When AlOPSe2Te (space group P1, No. 1) is calculated with DFT (r2SCAN), the E_form is -0.86 eV atom⁻¹.

We ran MACE-MPA-0 (machine-learned potential) on Ca2Cl6CsIn (space group R3, No. 146) and found that its E_form is -2.14 eV atom⁻¹.

When ordered Ga0.75Al0.25P0.25Sb0.75 (space group Amm2, No. 38) is calculated with PET-OMat-S (machine-learned potential), the E_form is -0.16 eV atom⁻¹.

We ran hybrid DFT (HSE06) on MnInGaTe4 (space group I-4) (remark: not the ground state) and found that its E_form is -0.53 eV atom⁻¹.

When ordered CuHgInTe0.5S2.5 (space group P1, No. 1) is calculated with PET-OMAD-S (machine-learned potential), the E_form is -0.35 eV atom⁻¹.

We ran SevenNet-0 (machine-learned potential) on ordered GeAs0.5P0.5 (space group I41md, No. 109) and found that its E_form is 0.02 eV atom⁻¹.

We ran r2SCAN-L on Ag2TlBSe4 (space group I-4) (remark: doubtful: it includes the strain energy of another functional's geometry) and found that its E_form is -0.17 eV atom⁻¹.

We ran DFT (PBEsol) on N3ScV2 (space group Immm, No. 71) and found that its E_form is -1.44 eV atom⁻¹.

We ran hybrid DFT (HSE06) on TiTa (space group P4/mmm) (remark: doubtful: it includes the strain energy of another functional's geometry) and found that its E_form is 0.20 eV atom⁻¹.

We ran hybrid DFT (HSE06) on Hf2TaVC4 (space group Cmmm) (remark: doubtful: it includes the strain energy of another functional's geometry) and found that its E_form is -0.75 eV atom⁻¹.

We ran MS2 on C4Sc4Ti (space group I4/m, No. 87) (remark: doubtful: it includes the strain energy of another functional's geometry) and found that its E_form is -0.44 eV atom⁻¹.

We ran TM on BeBr4Li2 (space group I-42m, No. 121) and found that its E_form is -1.48 eV atom⁻¹.

When AgInSe4Si (space group I-4, No. 82) is calculated with DFT (r2SCAN), the E_form is -0.54 eV atom⁻¹.

When Hf2GeN (space group P63/mmc) is calculated with rev-vdW-DF2, the E_form is -1.24 eV atom⁻¹.

We ran DFT (r2SCAN) on Ge2V2Y (space group I4/mmm, No. 139) and found that its E_form is -0.62 eV atom⁻¹.

We ran DFT (r2SCAN) on TiCu3S4 (space group P-43m) and found that its E_form is -0.77 eV atom⁻¹.

When As2ILaO4 (space group P4/mmm, No. 123) is calculated with hybrid DFT (HSE06), the E_form is -1.54 eV atom⁻¹.

We ran DFT (PBEsol) on BiCl6InLi2 (space group R-3, No. 148) and found that its E_form is -1.33 eV atom⁻¹.

We ran hybrid DFT (HSE06) on CaF6Ge (space group Fm-3m, No. 225) and found that its E_form is -3.21 eV atom⁻¹.

We ran DFT (PBEsol) on Co2NiTi (space group P4/mmm, No. 123) and found that its E_form is -0.36 eV atom⁻¹.

We ran optB86b-vdW on CaLaCu (space group Cmcm) (remark: doubtful: it includes the strain energy of another functional's geometry) and found that its E_form is -0.09 eV atom⁻¹.

When BaCu2Ge2La (space group P4mm, No. 99) is calculated with r2SCAN+SOC, the E_form is -0.51 eV atom⁻¹.

When CHfSbZr (space group P63mc, No. 186) is calculated with r2SCAN+rVV10, the E_form is -0.92 eV atom⁻¹.

We ran SCAN on O6Pt2Ti (space group P-31m, No. 162) and found that its E_form is -1.56 eV atom⁻¹.

We ran DFT-LDA on InSnSr (space group P63mc, No. 186) (remark: doubtful: it includes the strain energy of another functional's geometry) and found that its E_form is -0.50 eV atom⁻¹.

When Al4PAs2Sb (space group P-4m2) is calculated with DFT (r2SCAN), the E_form is -0.53 eV atom⁻¹.

When AuC2STa4 (space group P-6m2, No. 187) is calculated with MACE-MPA-0 (machine-learned potential) (remark: doubtful: it relaxed to a cell whose proportions differ from the given one's by over 8%), the E_form is -0.61 eV atom⁻¹.

We ran AM05 on Au2CaSrZn (space group Imm2, No. 44) and found that its E_form is -0.56 eV atom⁻¹.

When AsAuBa2 (space group R3m, No. 160) is calculated with DFT (r2SCAN), the E_form is -1.08 eV atom⁻¹.

When Ti3SnC (space group Pm-3m) is calculated with PET-OMAD-S (machine-learned potential), the E_form is -0.71 eV atom⁻¹.

We ran DFT (PBEsol) on AuNi5Pd2 (space group Cmmm, No. 65) and found that its E_form is 0.07 eV atom⁻¹.

We ran DFT-LDA on C4NbTiW2 (space group Pmm2, No. 25) and found that its E_form is -0.38 eV atom⁻¹.